Simulation summary

Q: What does HSE06 give for Ru2TiGe (space group P4/mmm)?
A: The calculated energy band gap is 0.00 eV.